TASK run on Ca3Ag2Zn2P4 (P-3m1), neutral Ag-on-P antisite (3-fold site), 33-atom cell finished: DOS near EF (about ±0.4 eV) = 0.207 states/eV per atom
rev-vdW-DF2 run on WRh6Sn (P4/mmm), neutral tungsten vacancy (V_{W}), 32-atom cell finished: DOS near EF (about ±0.4 eV) = 0.898 states/eV per atom